Relaxed structures from a DFT study of interstitial O near the interface of amorphous Al2O3 on amorphous InGaZn4O7

They can include metastable forms and reference structures, such as a clean host or a free molecule. Learned potentials proposed many of the starting structures, and made any amorphous part.

A periodic cell (Al52Ga11In11O156Zn44), relaxed in HSE06:
274
Lattice="11 0 0 0 11 0 0 0 25.5228" pbc="T T T"
Zn 3.513 4.369 0.039
O 5.431 3.753 0.077
Zn 0.622 1.406 0.191
O 8.539 7.702 0.187
Al 10.603 4.593 0.38
Zn 2.192 6.934 0.414
Zn 5.078 8.649 0.364
Ga 6.648 0.447 0.519
Zn 10.482 7.825 0.548
In 7.515 5.802 0.625
O 7.009 9.678 0.578
O 3.19 8.809 0.795
Zn 8.636 2.268 1.392
O 2.976 5.575 1.448
O 5.997 7.173 1.412
O 3.987 1.758 1.502
O 10.458 1.54 1.817
O 7.75 3.978 2.012
O 6.895 1.342 2.106
O 0.866 7.544 2.146
In 7.737 8.418 2.119
In 5.691 3.141 2.183
O 10.809 4.469 2.162
Zn 4.442 6.509 2.369
Zn 1.349 5.652 2.606
O 8.699 6.601 2.604
Zn 2.345 8.885 2.637
O 1.709 10.707 2.764
Zn 10.768 10.859 2.78
Ga 3.088 0.942 2.892
O 9.531 9.363 2.927
Zn 0.349 2.746 3.16
O 4.899 4.847 3.256
In 8.949 4.79 3.611
Zn 10.453 7.679 3.564
O 3.784 7.892 3.624
O 6.943 9.567 3.627
O 2.229 2.435 3.693
O 4.388 0.007 3.795
Zn 6.301 0.627 3.837
O 5.51 2.528 4.325
Zn 5.264 8.944 4.417
O 1.976 5.426 4.46
In 3.482 3.821 4.584
Ga 8.638 10.006 4.562
O 10.217 3.346 4.697
O 10.283 0.153 4.77
Zn 5.769 5.698 4.787
O 0.909 8.371 4.871
O 9.975 6.252 5.06
Zn 2.59 7.296 5.077
O 7.584 4.989 5.249
O 7.675 0.424 5.327
Zn 0.889 10.277 5.428
O 6.349 7.344 5.542
Zn 4.235 0.482 5.668
In 0.401 4.792 5.742
O 8.938 8.596 5.709
Zn 9.432 1.572 5.896
Ga 8.126 6.84 5.874
O 4.652 4.632 6.054
O 2.405 0.217 6.217
In 6.443 3.209 6.158
O 5.073 9.746 6.179
In 10.719 7.874 6.606
O 1.822 3.576 6.689
O 3.252 7.734 6.838
Zn 6.62 10.82 6.881
O 5.355 1.462 6.977
Zn 1.55 1.667 7.064
O 8.187 2.446 7.13
Zn 5.34 8.123 7.194
O 0.591 6.135 7.434
O 0.708 9.482 7.429
Zn 2.825 9.594 7.437
O 10.716 1.477 7.586
O 8.761 6.935 7.702
Zn 4.705 5.132 7.939
O 6.275 4.06 8.166
Zn 2.35 6.793 8.234
O 6.784 9.679 8.431
Zn 9.717 2.86 8.535
Ga 1.994 3.857 8.536
O 5.623 6.771 8.523
Zn 4.264 1.206 8.563
Zn 0.054 10.841 8.644
Zn 7.023 2.396 8.797
Zn 7.329 5.642 8.823
O 2.592 2.144 8.906
O 3.861 10.328 8.921
Zn 10.286 5.719 8.975
O 3.15 5.14 9.111
In 8.343 8.54 9.112
O 8.815 4.482 9.324
O 0.429 4.018 9.447
O 9.524 10.145 9.695
O 2.383 7.78 9.833
O 5.71 1.44 9.923
O 8.588 2.069 10.079
Zn 5.734 10.272 10.08
O 1.2 10.992 10.24
O 10.486 7.151 10.253
O 7.566 7.117 10.394
Zn 5.552 7.306 10.383
In 2.881 9.645 10.691
Ga 8.598 0.399 10.824
In 2.175 1.718 10.979
Ga 1.125 7.298 11.047
Ga 8.461 3.708 11.105
Zn 3.508 5.135 11.234
O 4.795 8.874 11.23
O 6.644 3.929 11.348
Ga 5.443 2.506 11.389
Zn 0.444 4.436 11.407
Zn 10.813 9.998 11.387
O 7.202 10.424 11.369
O 3.742 3.215 11.504
Zn 9.016 6.999 11.709
O 3.506 0.349 11.827
O 9.628 4.973 11.834
O 4.978 6.184 11.941
O 1.745 5.819 12.05
O 1.236 8.844 12.026
O 9.836 0.465 12.163
O 0.771 2.689 12.163
O 9.447 8.694 12.625
Zn 6.517 5.352 12.763
O 8.504 2.675 12.896
Zn 4.764 7.897 12.979
Zn 7.782 9.614 13.019
O 5.675 1.672 13.132
Ga 10.227 2.008 13.123
Al 4.152 0.592 13.422
O 8.04 6.301 13.611
Zn 0.059 8.631 13.677
Zn 9.707 5.353 13.791
O 3.051 7.612 13.902
Al 2.047 6.152 14.03
Ga 7.155 2.473 14.121
Zn 1.604 2.76 14.14
Zn 4.353 3.324 14.06
O 6.375 8.371 14.098
O 2.78 4.515 14.223
O 0.261 6.737 14.24
O 3.231 1.738 14.276
O 6.231 4.125 14.316
O 4.266 10.051 14.346
O 0.218 1.321 14.449
O 10.595 3.817 14.379
O 7.284 10.651 14.618
O 1.267 9.689 14.806
Al 7.606 7.374 14.978
Al 2.887 9.001 14.969
Al 5.833 9.809 15.248
Al 0.417 0.05 15.556
O 7.811 1.92 15.785
O 9.071 7.907 15.853
Al 8.164 0.218 15.998
Al 5.933 4.835 16.043
O 4.391 5.78 16.01
O 1.876 6.107 15.979
O 9.772 10.499 15.999
Al 10.812 3.857 16.096
Al 3.008 4.527 16.119
Al 0.241 6.796 16.07
O 1.545 3.326 16.226
O 4.677 3.331 16.15
O 6.88 6.414 16.239
O 5.426 0.221 16.528
O 10.154 5.497 16.593
O 3.186 8.565 16.64
O 6.329 8.898 16.696
O 7.446 4.204 16.933
O 1.055 0.538 17.04
Al 9.769 9.029 16.986
Al 4.972 1.859 17.074
O 0.378 8.276 17.092
O 9.906 2.922 17.204
Al 3.519 6.564 17.413
Al 1.694 2.05 17.471
Al 8.027 2.615 17.522
Al 8.571 5.427 17.513
O 7.781 10.954 17.726
O 3.383 1.604 17.819
Al 6.432 7.469 17.814
O 3.051 4.821 17.887
Al 1.949 8.784 17.913
Al 6.122 10.235 17.956
O 6.254 2.395 18.235
O 5.041 6.557 18.449
O 7.805 6.621 18.58
O 2.449 7.29 18.644
O 9.533 9.444 18.7
O 1.144 2.966 18.872
O 8.882 1.872 19.028
O 9.169 4.557 19.049
O 2.257 10.155 19.019
Al 3.457 0.43 19.104
Al 10.257 3.085 19.056
O 5.992 8.821 19.09
O 5.176 0.144 19.241
Al 8.945 0.125 19.235
Al 2.532 4.241 19.429
Al 5.758 3.12 19.766
O 4.004 3.298 20.012
O 1.151 5.304 20.042
O 6.498 4.706 20.087
Al 8.211 5.6 20.14
Al 5.199 5.917 20.092
Al 10.017 8.481 20.08
O 0.747 8.423 20.196
O 10.734 0.239 20.361
Al 2.073 6.961 20.352
O 9.391 6.947 20.463
O 3.027 1.256 20.643
O 3.556 5.644 20.638
Al 5.032 8.632 20.578
Al 1.167 10.106 20.603
O 7.769 10.832 20.557
Al 6.106 0.338 20.838
O 10.549 3.034 20.891
O 3.314 8.314 21.012
O 5.761 2.018 21.16
O 5.854 7.157 21.202
O 2.428 0.173 21.32
Al 0.595 4.356 21.386
O 9.471 9.136 21.64
O 5.243 10.022 21.631
Al 10.707 1.463 21.694
Al 4.014 2.538 21.776
O 2.196 3.72 22.022
O 8.414 5.505 22.01
O 1.814 6.613 22.142
Al 9.039 7.265 22.183
Al 8.422 10.47 22.229
O 9.2 1.124 22.525
Al 3.278 5.293 22.499
O 0.891 10.021 22.593
O 4.64 4.003 22.777
Al 2.989 8.014 22.775
O 6.833 0.27 22.985
O 0.942 1.69 22.991
O 10.825 4.723 22.967
O 7.646 7.841 23.04
Al 2.192 0.319 23.103
O 3.85 1.219 23.137
Al 5.973 7.157 23.086
O 4.21 6.764 23.17
Al 8.948 4.54 23.339
O 10.419 7.438 23.297
O 7.536 3.344 23.377
Al 5.068 10.473 23.398
Al 7.862 1.625 23.549
Al 10.585 9.231 23.524
O 3.315 9.705 23.543
Al 0.819 6.33 23.67
Al 1.479 3.349 23.782
Al 5.982 4.143 23.933
O 8.948 9.906 23.913
O 2.239 5.084 24.071
O 5.78 8.8 24.078
O 6.486 5.797 24.201
O 1.927 7.789 24.24
Al 7.688 8.829 24.556
O 2.73 2.769 24.916
Al 2.106 9.449 25.014
O 2.133 0.296 25.07
O 5.079 0.269 25.099
O 0.221 3.18 25.111
O 9.029 4.768 25.105
Al 3.68 1.37 25.244
O 0.287 9.416 25.222
O 7.99 1.444 25.268
O 0.323 6.117 25.448

A periodic cell (Al52Ga11In11O156Zn44), relaxed in HSE06:
274
Lattice="11 0 0 0 11 0 0 0 25.5228" pbc="T T T"
Al 3.619 1.364 0.035
Zn 3.571 4.416 0.025
Zn 0.552 1.356 0.202
O 5.52 3.907 0.167
O 8.549 7.768 0.177
Al 10.694 4.593 0.326
Zn 2.214 7.004 0.391
Zn 10.505 7.913 0.435
Zn 5.084 8.667 0.388
Ga 6.65 0.52 0.502
O 6.993 9.748 0.584
In 7.56 5.833 0.663
O 3.193 8.867 0.773
O 2.995 5.625 1.416
O 6.007 7.216 1.422
Zn 8.623 2.311 1.46
O 3.949 1.88 1.691
O 10.439 1.566 1.841
O 6.86 1.38 2.112
O 7.763 3.997 2.072
O 10.875 4.482 2.107
O 0.871 7.604 2.089
In 7.743 8.459 2.115
In 5.709 3.21 2.268
Zn 4.459 6.53 2.377
Zn 1.367 5.699 2.575
O 8.664 6.599 2.552
Zn 2.361 8.917 2.626
Zn 10.731 10.903 2.813
O 9.535 9.37 2.943
Ga 3.052 0.971 3.048
O 1.683 10.7 3.022
Zn 0.342 2.806 3.162
O 4.869 4.887 3.313
Zn 10.486 7.702 3.536
In 8.937 4.838 3.643
O 3.792 7.921 3.617
O 6.952 9.584 3.639
O 4.405 0.02 3.828
O 2.183 2.46 3.797
Zn 6.308 0.647 3.852
O 5.528 2.548 4.369
O 1.961 5.468 4.444
Zn 5.276 8.952 4.443
In 3.44 3.864 4.65
Ga 8.637 10.01 4.591
O 10.21 3.407 4.685
O 10.268 0.161 4.791
Zn 5.751 5.733 4.841
O 0.919 8.377 4.854
O 9.964 6.305 5.023
Zn 2.607 7.318 5.079
O 7.576 5.028 5.283
Zn 0.983 10.312 5.272
O 7.665 0.424 5.353
O 6.347 7.382 5.566
Zn 4.268 0.506 5.709
In 0.39 4.836 5.738
O 8.928 8.625 5.767
Zn 9.418 1.546 5.936
Ga 8.12 6.867 5.911
O 4.646 4.649 6.091
O 2.421 0.245 6.192
In 6.448 3.23 6.184
O 5.055 9.754 6.198
In 10.739 7.93 6.594
O 1.82 3.595 6.665
O 3.255 7.726 6.845
Zn 6.62 10.806 6.903
O 5.38 1.465 7.022
Zn 1.525 1.672 7.028
O 8.193 2.468 7.137
Zn 5.349 8.148 7.245
O 0.566 6.165 7.418
O 0.754 9.495 7.425
Zn 2.816 9.599 7.417
O 10.708 1.474 7.59
O 8.745 6.915 7.727
Zn 4.693 5.127 7.978
O 6.26 4.046 8.194
Zn 2.335 6.791 8.235
O 6.749 9.619 8.418
Zn 9.715 2.864 8.546
Ga 1.984 3.836 8.524
O 5.615 6.759 8.542
Zn 4.243 1.189 8.579
Zn 0.06 10.827 8.633
Zn 7.002 2.371 8.801
Zn 7.32 5.628 8.84
O 2.558 2.115 8.881
O 3.845 10.304 8.922
Zn 10.26 5.724 8.963
O 3.123 5.125 9.113
In 8.317 8.514 9.144
O 8.798 4.469 9.349
O 0.405 4.012 9.408
O 9.522 10.113 9.661
O 5.699 1.396 9.928
O 2.362 7.735 9.856
O 8.57 2.039 10.065
Zn 5.695 10.232 10.074
O 1.174 10.947 10.25
O 10.48 7.111 10.286
O 7.557 7.082 10.418
Zn 5.546 7.266 10.408
In 2.853 9.603 10.684
Ga 8.579 0.358 10.78
In 2.149 1.675 10.968
Ga 8.438 3.672 11.11
Ga 1.117 7.249 11.084
Zn 3.486 5.087 11.238
O 4.767 8.833 11.235
O 7.209 10.332 11.307
Ga 5.4 2.461 11.389
O 6.617 3.871 11.37
Zn 0.429 4.396 11.376
Zn 10.786 9.935 11.395
O 3.7 3.163 11.453
Zn 9.007 6.932 11.736
O 3.491 0.303 11.807
O 9.625 4.915 11.849
O 4.958 6.129 11.948
O 9.785 0.404 12.142
O 0.732 2.647 12.128
O 1.735 5.753 12.061
O 1.225 8.804 12.054
O 9.447 8.637 12.641
Zn 6.467 5.271 12.792
O 8.494 2.642 12.882
Zn 4.745 7.845 12.973
Zn 7.78 9.569 12.988
O 5.634 1.616 13.118
Ga 10.211 1.944 13.083
Al 4.118 0.521 13.408
O 8.02 6.198 13.591
Zn 0.056 8.57 13.709
Zn 9.691 5.234 13.805
O 3.04 7.513 13.907
O 6.379 8.341 14.049
Ga 7.126 2.41 14.084
Al 2.037 6.046 14.052
Zn 1.572 2.694 14.162
Zn 4.317 3.212 14.159
O 0.247 6.653 14.23
O 3.182 1.636 14.279
O 2.749 4.406 14.258
O 4.247 9.978 14.339
O 0.227 1.214 14.363
O 10.615 3.72 14.425
O 6.173 4.036 14.359
O 7.248 10.663 14.553
Al 7.567 7.292 14.928
O 1.283 9.624 14.862
Al 2.89 8.904 14.965
Al 5.835 9.784 15.208
Al 0.395 0.005 15.54
O 7.862 1.917 15.711
O 8.999 7.822 15.821
Al 8.203 0.216 15.891
O 9.743 10.384 15.876
O 1.838 5.98 15.995
Al 0.208 6.668 16.044
Al 10.827 3.73 16.146
Al 5.91 4.759 16.074
O 4.35 5.655 16.059
O 4.562 3.193 16.224
Al 2.978 4.419 16.202
O 6.758 6.372 16.154
O 1.554 3.216 16.334
O 5.409 0.169 16.531
O 10.153 5.382 16.597
O 3.17 8.391 16.621
O 6.37 8.904 16.642
Al 9.715 8.954 16.925
O 0.806 0.627 17.041
O 7.397 4.126 17.004
O 0.29 8.152 17.025
Al 4.824 1.718 17.171
O 9.825 2.925 17.28
Al 3.52 6.526 17.425
Al 7.948 2.465 17.523
O 7.832 0.136 17.649
Al 1.692 1.933 17.623
Al 8.654 5.221 17.585
Al 6.535 7.434 17.708
Al 1.846 8.603 17.803
Al 6.253 10.25 17.908
O 3.319 1.316 18.035
O 3.102 4.754 17.985
O 6.157 2.317 18.236
O 5.043 6.734 18.432
O 7.833 6.495 18.47
O 2.321 7.154 18.616
O 9.472 9.477 18.619
O 1.93 10.034 18.753
O 1.121 2.935 18.963
O 6.555 8.84 19.011
O 8.793 1.926 19.118
Al 10.213 3.061 19.133
Al 8.994 0.181 19.237
O 9.213 4.568 19.188
Al 3.385 10.935 19.27
O 5.219 10.996 19.288
Al 2.499 4.198 19.514
Al 5.71 3.163 19.698
O 6.399 4.767 20.029
Al 5.14 6.03 20.047
Al 9.86 8.548 20.048
O 3.866 8.985 19.985
O 3.938 3.168 20.116
O 1.074 5.272 20.09
Al 8.136 5.629 20.138
O 0.566 8.35 20.157
O 10.651 0.25 20.281
Al 1.83 6.937 20.296
Al 5.58 8.783 20.434
Al 1.104 10.081 20.421
O 9.142 7.076 20.46
O 3.539 5.651 20.63
O 7.805 10.887 20.572
O 2.475 0.258 20.77
Al 6.153 0.422 20.83
O 2.949 8.449 20.929
O 10.536 2.991 20.969
O 5.906 2.121 21.115
O 5.88 7.21 21.171
Al 0.543 4.327 21.441
Al 10.766 1.401 21.695
O 9.468 9.216 21.664
O 5.488 9.999 21.689
Al 4.267 2.654 21.83
O 2.183 3.79 22.03
O 8.376 5.547 22.03
O 1.812 6.698 22.13
Al 8.992 7.307 22.201
Al 8.407 10.544 22.259
O 0.9 10.086 22.38
Al 2.366 0.298 22.541
Al 3.271 5.369 22.476
O 9.276 1.151 22.591
O 3.983 1.142 22.717
O 4.707 4.108 22.808
Al 2.944 8.107 22.773
O 1.122 1.622 22.904
O 6.868 0.399 23.042
O 10.784 4.824 22.969
O 7.614 7.939 23.036
O 4.197 6.887 23.083
Al 5.956 7.257 23.088
Al 8.959 4.6 23.348
O 10.416 7.5 23.267
O 7.556 3.406 23.422
Al 10.588 9.315 23.384
Al 5.111 10.604 23.375
O 3.265 9.855 23.459
Al 7.938 1.702 23.598
Al 0.81 6.372 23.649
Al 1.669 3.273 23.758
O 8.947 9.957 23.918
Al 6.031 4.239 23.997
O 2.287 5.118 24.064
O 5.745 8.894 24.103
O 6.489 5.908 24.216
O 1.93 7.886 24.232
Al 7.685 8.902 24.568
O 3.042 2.753 24.739
Al 2.106 9.595 25.006
O 5.052 0.439 25.075
O 0.408 3.175 25.079
O 9.075 4.761 25.128
O 0.286 9.543 25.093
O 8.043 1.497 25.313
O 0.342 6.163 25.413
O 2.172 0.342 25.485

A periodic cell (Al52Ga11In11O156Zn44, charge -1, net moment 1 μB), relaxed in HSE06:
274
Lattice="11 0 0 0 11 0 0 0 25.5228" pbc="T T T"
O 2.178 0.306 0.041
Al 3.622 1.328 0.042
Zn 3.575 4.378 0.041
Zn 0.553 1.323 0.175
O 5.529 3.914 0.179
O 8.559 7.767 0.169
Al 10.691 4.572 0.319
Zn 2.275 6.934 0.311
Zn 5.086 8.638 0.331
Zn 10.522 7.909 0.409
Ga 6.636 0.496 0.484
In 7.564 5.833 0.646
O 6.991 9.726 0.557
O 3.2 8.82 0.76
Zn 8.617 2.288 1.411
O 2.999 5.607 1.432
O 6.003 7.21 1.408
O 3.976 1.854 1.697
O 10.434 1.55 1.826
O 6.868 1.35 2.098
O 7.776 3.969 2.066
O 10.874 4.469 2.104
O 0.854 7.605 2.1
In 7.741 8.454 2.095
In 5.728 3.194 2.262
Zn 4.465 6.525 2.373
O 8.637 6.585 2.55
Zn 1.355 5.712 2.553
Zn 2.363 8.889 2.587
Zn 10.718 10.892 2.788
O 9.53 9.361 2.945
Ga 3.059 0.957 3.042
Zn 0.335 2.795 3.148
O 1.683 10.675 3.055
O 4.875 4.876 3.309
Zn 10.485 7.696 3.537
In 8.935 4.823 3.631
O 3.793 7.914 3.619
O 6.955 9.576 3.631
O 4.402 0.013 3.846
Zn 6.309 0.64 3.849
O 2.182 2.446 3.788
O 5.556 2.539 4.36
O 1.954 5.465 4.436
Zn 5.284 8.939 4.437
In 3.434 3.865 4.628
Ga 8.637 10.002 4.587
O 10.213 3.402 4.681
O 10.273 0.155 4.782
Zn 5.758 5.713 4.837
O 0.917 8.377 4.87
O 9.954 6.305 5.016
Zn 2.605 7.316 5.075
Zn 1.029 10.326 5.167
O 7.581 5.011 5.283
O 7.67 0.415 5.357
O 6.347 7.363 5.564
Zn 4.256 0.47 5.731
In 0.385 4.836 5.732
O 8.921 8.624 5.776
Zn 9.418 1.53 5.943
Ga 8.124 6.856 5.905
O 4.637 4.634 6.083
O 2.403 0.219 6.205
In 6.447 3.215 6.183
O 5.085 9.738 6.196
In 10.739 7.947 6.598
O 1.801 3.585 6.667
O 3.245 7.725 6.847
Zn 6.627 10.802 6.913
O 5.37 1.455 7.023
Zn 1.517 1.659 7.035
O 8.189 2.455 7.148
Zn 5.327 8.133 7.238
O 0.554 6.167 7.411
O 0.743 9.459 7.508
Zn 2.764 9.584 7.456
O 10.698 1.468 7.601
O 8.732 6.906 7.729
Zn 4.683 5.118 7.972
O 6.256 4.046 8.187
Zn 2.321 6.787 8.238
O 6.758 9.638 8.445
Ga 1.973 3.832 8.526
O 5.602 6.755 8.543
Zn 4.24 1.187 8.591
Zn 9.709 2.864 8.558
Zn 0.048 10.832 8.655
Zn 6.999 2.38 8.813
Zn 7.309 5.63 8.843
O 2.549 2.111 8.882
O 3.836 10.302 8.926
Zn 10.246 5.729 8.958
O 3.112 5.124 9.105
In 8.323 8.511 9.144
O 0.391 4.019 9.404
O 8.788 4.472 9.358
O 9.502 10.125 9.682
O 5.696 1.406 9.937
O 2.36 7.737 9.859
O 8.563 2.048 10.085
Zn 5.695 10.236 10.095
O 10.462 7.122 10.279
O 1.174 10.963 10.265
O 7.546 7.089 10.42
Zn 5.534 7.266 10.411
In 2.849 9.607 10.698
Ga 8.558 0.366 10.805
In 2.155 1.685 10.987
Ga 8.43 3.684 11.127
Ga 1.102 7.259 11.078
O 4.764 8.835 11.241
Zn 3.479 5.094 11.268
Ga 5.405 2.468 11.407
O 3.703 3.17 11.43
O 6.612 3.887 11.376
Zn 0.404 4.41 11.378
Zn 10.775 9.954 11.399
O 7.182 10.367 11.357
Zn 8.989 6.956 11.749
O 3.506 0.309 11.81
O 9.603 4.942 11.863
O 1.715 5.76 12.049
O 4.96 6.138 11.958
O 1.207 8.816 12.042
O 0.716 2.662 12.116
O 9.778 0.417 12.152
O 9.421 8.663 12.642
Zn 6.474 5.288 12.811
O 8.495 2.661 12.91
Zn 4.757 7.857 12.996
Zn 7.759 9.597 13.039
O 5.645 1.633 13.138
Ga 10.209 1.957 13.086
Al 4.124 0.535 13.419
O 8.008 6.238 13.631
Zn 0.031 8.602 13.707
Zn 9.682 5.28 13.828
O 3.019 7.533 13.864
Ga 7.14 2.418 14.133
Al 2.029 6.059 14.051
O 6.36 8.366 14.098
O 3.174 1.671 14.243
Zn 1.569 2.731 14.176
Zn 4.337 3.224 14.182
O 2.781 4.433 14.23
O 0.243 6.702 14.229
O 0.224 1.248 14.367
O 10.644 3.786 14.429
O 6.197 4.059 14.366
O 4.235 10 14.358
O 7.233 10.673 14.608
O 1.262 9.659 14.832
Al 2.861 8.916 14.936
Al 7.557 7.332 14.981
Al 5.804 9.816 15.281
Al 0.377 0.033 15.543
O 7.869 1.914 15.766
O 9.004 7.86 15.855
O 9.733 10.419 15.92
Al 8.155 0.201 15.986
O 1.818 5.956 15.965
Al 5.927 4.805 16.082
O 4.358 5.692 16.058
Al 0.234 6.724 16.05
O 4.6 3.236 16.218
Al 10.863 3.822 16.152
Al 2.999 4.446 16.199
O 6.75 6.435 16.22
O 1.574 3.251 16.312
O 5.412 0.226 16.544
O 10.164 5.459 16.613
O 3.128 8.34 16.554
O 6.32 8.934 16.723
O 7.486 4.22 16.914
O 0.828 0.657 17.026
O 0.33 8.192 17.043
Al 9.741 8.982 16.964
Al 4.894 1.789 17.217
O 9.888 2.969 17.265
Al 8.022 2.597 17.511
Al 3.546 6.535 17.451
Al 1.697 1.977 17.598
Al 8.648 5.355 17.577
O 7.796 0.022 17.718
Al 6.479 7.497 17.801
Al 1.918 8.638 17.826
O 3.33 1.406 17.974
O 3.11 4.764 17.981
Al 6.12 10.284 18.008
O 6.25 2.494 18.19
O 7.825 6.587 18.536
O 5.043 6.681 18.49
O 2.378 7.184 18.64
O 9.525 9.45 18.671
O 1.927 10.103 18.736
O 4.166 9.357 18.876
O 1.143 2.953 18.961
O 8.841 1.918 19.064
Al 10.246 3.085 19.119
O 9.194 4.581 19.143
Al 3.468 0.035 19.169
Al 8.975 0.162 19.23
O 6.318 8.889 19.165
O 5.317 0.4 19.274
Al 2.541 4.211 19.531
Al 5.784 3.127 19.746
O 3.995 3.143 20.129
O 6.457 4.752 20.075
O 1.132 5.302 20.084
Al 5.179 5.98 20.107
Al 9.992 8.517 20.075
Al 8.174 5.64 20.155
O 0.705 8.388 20.219
O 10.68 0.276 20.292
Al 2.002 6.979 20.365
Al 4.933 8.716 20.43
Al 1.159 10.144 20.401
O 9.295 7.022 20.474
O 7.832 10.875 20.585
O 2.567 0.247 20.746
O 3.567 5.582 20.659
Al 6.171 0.397 20.847
O 10.546 3.037 20.963
O 3.246 8.296 21.049
O 5.983 2.131 21.202
O 5.784 7.238 21.186
Al 0.569 4.383 21.44
O 5.271 10.046 21.581
Al 10.758 1.436 21.688
O 9.521 9.193 21.665
Al 4.318 2.631 21.844
O 8.367 5.561 22.031
O 2.176 3.782 22.058
O 1.812 6.587 22.173
Al 9.017 7.31 22.196
Al 8.435 10.512 22.237
O 0.933 10.097 22.373
Al 2.385 0.287 22.517
Al 3.268 5.329 22.524
O 9.262 1.153 22.574
O 3.97 1.158 22.761
O 4.704 4.081 22.846
Al 2.967 8.047 22.772
O 1.12 1.608 22.903
O 6.85 0.324 22.99
O 10.765 4.824 22.976
Al 5.949 7.252 23.046
O 7.623 7.938 23.009
O 4.197 6.811 23.209
Al 8.945 4.598 23.345
O 10.42 7.497 23.292
Al 5.066 10.576 23.327
O 7.55 3.397 23.418
Al 10.618 9.316 23.365
Al 7.891 1.676 23.545
O 3.254 9.852 23.493
Al 0.791 6.345 23.657
Al 1.665 3.243 23.764
O 8.967 9.951 23.903
Al 6.039 4.243 24.005
O 2.276 5.076 24.123
O 5.743 8.89 24.053
O 6.533 5.903 24.204
O 1.91 7.878 24.22
Al 7.696 8.894 24.537
O 3.013 2.719 24.783
Al 2.115 9.579 24.997
O 5.048 0.412 25.063
O 0.384 3.144 25.074
O 9.072 4.745 25.13
O 0.293 9.554 25.088
O 8.004 1.48 25.269
O 0.342 6.148 25.43
